First-principles data

HSE06 on r2SCAN geometries predicts that Si3Ge (P-4m2) with Cd on 6.25% of the Ge sites (7.5×10²⁰ cm⁻³) (ordered alloy, periodic array of neutral dopants, at the undoped r2SCAN lattice, no spin-orbit coupling) (remark: not checked against measurements) has a calculated bandgap of the undoped material of 0.908 eV.
LAK on r2SCAN geometries gives AlP (F-43m) with 6.25% of the Al atoms replaced by Cd (1.5×10²¹ cm⁻³) (periodic array of neutral dopants, at the undoped r2SCAN lattice, no spin-orbit coupling) (remark: not checked against measurements) a calculated bandgap of the undoped material of 2.399 eV.
r2SCAN on r2SCAN+rVV10 geometries predicts that 2H-WS2 (P63/mmc) with Cl on 1% of the S sites (3.7×10²⁰ cm⁻³) (bulk layered crystal, periodic array of neutral dopants, at the undoped r2SCAN+rVV10 lattice, site symmetry m, no spin-orbit coupling) (remark: not checked against measurements) has a calculated bandgap of the undoped material of 1.149 eV.
r²SCAN gives P-4m2 GaAlAs2 with 3.4×10²⁰ C atoms/cm³ occupying 3.12% of the Ga positions (ordered alloy, periodic array of neutral dopants, at the undoped r2SCAN lattice, no spin-orbit coupling) (remark: not checked against measurements) a calculated bandgap of the undoped material of 1.448 eV.